Computed values

With r2SCAN+rVV10, we obtain for GeCl4/hydroxylated m-ZrO2(-111), bridging OH density 4.5 nm⁻² (coverage 0.75 per nm², intact) (remark: a bond of the surface opens) an E_def(surface) of 2.08 eV, an adsorbate preparation energy of 3.05 eV, an adsorbate-surface interaction energy relative to the deformed fragments of -7.16 eV, a non-local dispersion part of the adsorption energy of -0.57 eV, a ΔE_ZPE on adsorption of 0.03 eV and a harmonic wavenumber of the highest-frequency adsorbate mode of 387 cm⁻¹.

With r2SCAN+rVV10, we obtain for NF3 adsorbed on bare Ge(100), with buckled dimers (p(2×2)) (coverage 0.78 per nm², intact) (remark: at best metastable, as a reacted form is lower in r2SCAN+rVV10) an E_def(surface) of 0.01 eV, an adsorbate preparation energy of 0.01 eV, an adsorbate-surface interaction energy relative to the deformed fragments of -0.28 eV, a non-local dispersion part of the adsorption energy of -0.16 eV, a ΔE_ZPE on adsorption of 0.02 eV and a harmonic wavenumber of the highest-frequency adsorbate mode of 1020 cm⁻¹.

Calculations on MeSO3H adsorbed on α-cristobalite SiO2(101) with 4.9 single silanols per nm² (coverage 0.61 per nm², intact) with r2SCAN+rVV10 yield an E_def(surface) of 0.26 eV, an adsorbate preparation energy of 0.13 eV, an adsorbate-surface interaction energy relative to the deformed fragments of -1.39 eV and a non-local dispersion part of the adsorption energy of -0.22 eV.

Calculations on CF3COOH on β-Si3N4(0001) with 6.0 F and 6.0 NH per nm² (coverage 0.67 per nm², intact) with r2SCAN+rVV10 yield an E_def(surface) of 0.05 eV, an adsorbate preparation energy of 0.01 eV, an adsorbate-surface interaction energy relative to the deformed fragments of -0.70 eV and a non-local dispersion part of the adsorption energy of -0.26 eV.

Calculations on adsorbed SiH2 on a bare α-Al2O3 (0001) surface (coverage 0.73 per nm², intact) with r2SCAN+rVV10 (remark: at best metastable, as a reacted form is lower in r2SCAN+rVV10) yield an E_def(surface) of 1.17 eV, an adsorbate preparation energy of 0.13 eV, an adsorbate-surface interaction energy relative to the deformed fragments of -3.81 eV, a non-local dispersion part of the adsorption energy of -0.19 eV, a ΔE_ZPE on adsorption of 0.17 eV and a harmonic wavenumber of the highest-frequency adsorbate mode of 2199 cm⁻¹.

With r2SCAN+rVV10, we obtain for GaMe3 adsorbed on Si(111), with one H on each top Si atom (coverage 0.87 per nm², intact) an E_def(surface) of 0.01 eV, an adsorbate preparation energy of 0.02 eV, an adsorbate-surface interaction energy relative to the deformed fragments of -0.40 eV and a non-local dispersion part of the adsorption energy of -0.25 eV.

With r2SCAN+rVV10, we obtain for EtSH adsorbed on bare NiAl(110) (coverage 1.08 per nm², intact) an E_def(surface) of 0.23 eV, an adsorbate preparation energy of 0.01 eV, an adsorbate-surface interaction energy relative to the deformed fragments of -1.06 eV and a non-local dispersion part of the adsorption energy of -0.28 eV.

Calculations on Mo(C6H6)2 on (1×1)-H/Co(0001), H at fcc sites (coverage 1.19 per nm², intact) with r2SCAN+rVV10 yield an E_def(surface) of 0.00 eV, an adsorbate preparation energy of 0.00 eV, an adsorbate-surface interaction energy relative to the deformed fragments of -0.95 eV and a non-local dispersion part of the adsorption energy of -0.54 eV.

Calculations on SF6 on the bare copper (111) surface (coverage 1.14 per nm², intact) with r2SCAN+rVV10 (remark: at best metastable, as a reacted form is lower in r2SCAN+rVV10) yield an E_def(surface) of 0.00 eV, an adsorbate preparation energy of 0.00 eV, an adsorbate-surface interaction energy relative to the deformed fragments of -0.27 eV and a non-local dispersion part of the adsorption energy of -0.22 eV.

With r2SCAN+rVV10, we obtain for BCl3 on (1×1)-H/Ru(0001), H at fcc sites (coverage 0.99 per nm², intact) an E_def(surface) of 0.00 eV, an adsorbate preparation energy of 0.00 eV, an adsorbate-surface interaction energy relative to the deformed fragments of -0.41 eV, a non-local dispersion part of the adsorption energy of -0.32 eV, a ΔE_ZPE on adsorption of 0.01 eV and a harmonic wavenumber of the highest-frequency adsorbate mode of 941 cm⁻¹.

Calculations on HCl on the TiN(111) surface passivated by 1 ML of oxygen in the next nitrogen lattice sites, a third of it O-H groups and the rest bare O (coverage 1.08 per nm², intact) with r2SCAN+rVV10 (remark: an idealized termination) yield an E_def(surface) of 0.08 eV, an adsorbate preparation energy of 0.19 eV, an adsorbate-surface interaction energy relative to the deformed fragments of -0.85 eV, a non-local dispersion part of the adsorption energy of -0.13 eV, a ΔE_ZPE on adsorption of 0.03 eV and a harmonic wavenumber of the highest-frequency adsorbate mode of 1472 cm⁻¹.

Calculations on SiF2 on the bare iridium (111) surface (coverage 0.98 per nm², intact) with r2SCAN+rVV10 yield an E_def(surface) of 0.15 eV, an adsorbate preparation energy of 0.00 eV, an adsorbate-surface interaction energy relative to the deformed fragments of -3.82 eV, a non-local dispersion part of the adsorption energy of -0.28 eV, a ΔE_ZPE on adsorption of 0.07 eV and a harmonic wavenumber of the highest-frequency adsorbate mode of 892 cm⁻¹.

Calculations on iPrOH adsorbed on bare Mo(110) (coverage 0.89 per nm², intact) with r2SCAN+rVV10 yield an E_def(surface) of 0.09 eV, an adsorbate preparation energy of 0.09 eV, an adsorbate-surface interaction energy relative to the deformed fragments of -1.38 eV and a non-local dispersion part of the adsorption energy of -0.38 eV.

Calculations on HNMe2 adsorbed on bare bixbyite Y2O3(111) (coverage 0.52 per nm², intact) with r2SCAN+rVV10 yield an E_def(surface) of 0.06 eV, an adsorbate preparation energy of 0.02 eV, an adsorbate-surface interaction energy relative to the deformed fragments of -1.33 eV and a non-local dispersion part of the adsorption energy of -0.26 eV.

With r2SCAN+rVV10, we obtain for SiMe3Cl adsorbed on Si0.5Ge0.5(100)-(2×1), with one Cl on each dimer atom (coverage 0.82 per nm², intact) (remark: one random arrangement of the alloy) an E_def(surface) of 0.00 eV, an adsorbate preparation energy of 0.00 eV, an adsorbate-surface interaction energy relative to the deformed fragments of -0.31 eV and a non-local dispersion part of the adsorption energy of -0.22 eV.

With r2SCAN+rVV10, we obtain for adsorbed CF3COOH on a bare α-MoO3 (010) surface (coverage 0.77 per nm², intact) an E_def(surface) of 0.06 eV, an adsorbate preparation energy of 0.03 eV, an adsorbate-surface interaction energy relative to the deformed fragments of -0.61 eV and a non-local dispersion part of the adsorption energy of -0.25 eV.

With r2SCAN+rVV10, we obtain for SiMe3(NMe2) adsorbed on θ-TaN(0001), with a full layer of NH in the places of the next N (coverage 1.12 per nm², intact) (remark: an idealized termination) an E_def(surface) of 0.02 eV, an adsorbate preparation energy of 0.01 eV, an adsorbate-surface interaction energy relative to the deformed fragments of -0.69 eV and a non-local dispersion part of the adsorption energy of -0.50 eV.

Calculations on SiMe2Cl2 adsorbed on hydroxylated anatase TiO2(001), with 4.7 terminal OH per nm² (coverage 0.78 per nm², intact) with r2SCAN+rVV10 (remark: the real surface's reconstruction is left out) yield an E_def(surface) of 2.25 eV, an adsorbate preparation energy of 2.82 eV, an adsorbate-surface interaction energy relative to the deformed fragments of -5.92 eV and a non-local dispersion part of the adsorption energy of -0.56 eV.

With r2SCAN+rVV10, we obtain for ZrCl4 on an amorphous HfO2 film surface with [OH] = 6.7 nm⁻² (coverage 0.84 per nm², intact) (remark: one small patch, and a learned potential made the glass; a bond of the surface opens) an E_def(surface) of 4.32 eV, an adsorbate preparation energy of 3.13 eV, an adsorbate-surface interaction energy relative to the deformed fragments of -10.20 eV, a non-local dispersion part of the adsorption energy of -0.61 eV, a ΔE_ZPE on adsorption of 0.04 eV and a harmonic wavenumber of the highest-frequency adsorbate mode of 380 cm⁻¹.

With r2SCAN+rVV10, we obtain for MeSH adsorbed on bare NiSi(010), in the setting Pnma, whose b is the shortest axis (coverage 0.89 per nm², intact) (remark: the thin slab distorts; the surface is metastable, as it has a lower form; at best metastable, as a reacted form is lower in r2SCAN+rVV10) an E_def(surface) of 0.13 eV, an adsorbate preparation energy of 0.01 eV, an adsorbate-surface interaction energy relative to the deformed fragments of -1.25 eV, a non-local dispersion part of the adsorption energy of -0.25 eV, a ΔE_ZPE on adsorption of 0.05 eV and a harmonic wavenumber of the highest-frequency adsorbate mode of 3146 cm⁻¹.

With r2SCAN+rVV10, we obtain for SiCl4 on (2×2)-reconstructed GaAs(100) with one H per surface As dimer (coverage 0.78 per nm², intact) an E_def(surface) of 0.01 eV, an adsorbate preparation energy of 0.00 eV, an adsorbate-surface interaction energy relative to the deformed fragments of -0.42 eV, a non-local dispersion part of the adsorption energy of -0.33 eV, a ΔE_ZPE on adsorption of 0.01 eV and a harmonic wavenumber of the highest-frequency adsorbate mode of 614 cm⁻¹.

Calculations on 2,2,6,6-tetramethyl-3,5-heptanedione (enol) adsorbed on W(110), with half a layer of O in threefold hollows (2×1) (coverage 0.59 per nm², intact) with r2SCAN+rVV10 yield an E_def(surface) of 0.29 eV, an adsorbate preparation energy of 0.43 eV, an adsorbate-surface interaction energy relative to the deformed fragments of -1.94 eV and a non-local dispersion part of the adsorption energy of -0.92 eV.

With r2SCAN+rVV10, we obtain for Ta(NMe2)5 adsorbed on hydroxylated rutile SnO2(110), with 4.7 terminal OH and 4.7 bridging OH per nm² (coverage 0.78 per nm², intact) (remark: the gap nearly closes, so it's sensitive to the cell and method) an E_def(surface) of 0.03 eV, an adsorbate preparation energy of 0.09 eV, an adsorbate-surface interaction energy relative to the deformed fragments of -1.06 eV and a non-local dispersion part of the adsorption energy of -0.72 eV.

Calculations on BCl3 on the bare tantalum (110) surface (coverage 0.81 per nm², intact) with r2SCAN+rVV10 (remark: at best metastable, as a reacted form is lower in r2SCAN+rVV10) yield an E_def(surface) of 0.42 eV, an adsorbate preparation energy of 2.06 eV, an adsorbate-surface interaction energy relative to the deformed fragments of -5.04 eV, a non-local dispersion part of the adsorption energy of -0.46 eV, a ΔE_ZPE on adsorption of -0.01 eV and a harmonic wavenumber of the highest-frequency adsorbate mode of 565 cm⁻¹.